Simulation summary

Calculations on a Ga atom (bonded to 4 O at 1.84 to 1.87 Å) (the highest in coupling of 3 such) in glassy InGaZnO$_{4}$ (defect-free, quenched sample 8) with r2SCAN meta-GGA (remark: such values missed their lab check; a learned potential made the glass) yield a ⁷¹Ga QCC (C_Q) of 11.1 MHz and an asymmetry parameter η of the electric field gradient tensor of 0.83.
Calculations on a Ga atom (bonded to 5 O at 1.87 to 1.96 Å) (the lower in coupling of 2 such) in glassy Ga$_{2}$O$_{3}$ (defect-free, quenched sample 3) with r2SCAN with semicore states (remark: such values missed their lab check; a learned potential made the glass) yield a ⁷¹Ga QCC (C_Q) of -12.6 MHz.
Calculations on a Ga atom (bonded to 5 O; 3.78 Å from the defect) at interstitial H (charge -1; as a hydroxyl; nearest metals Ga at 2.4 Å, Ga at 2.5 Å, In at 2.6 Å, Ga at 2.7 Å and In at 2.9 Å) in amorphous In-Ga-Zn oxide (In:Ga:Zn = 1:4:1) with LAK on r2SCAN geometries (remark: such values missed their lab check; a learned potential made the glass; metals trap two of the electrons, and in HSE06 such forms are almost never as stable as charge +1; includes a lasting rearrangement of the glass) yield a ⁷¹Ga QCC (C_Q) of 18.8 MHz.
Calculations on a Ga atom (bonded to 5 O; 3.90 Å from the defect) at an O vacancy (charge 0; the missing O was bonded to 4 In; nearest metals In at 1.7 Å, In at 1.9 Å, In at 2.4 Å, In at 2.7 Å and In at 3.6 Å) in amorphous oxide with a metal composition of In:Ga:Zn = 2:1:1 with HSE06 on r2SCAN geometries (remark: such values missed their lab check; a learned potential made the glass) yield a ⁷¹Ga QCC (C_Q) of 9.6 MHz.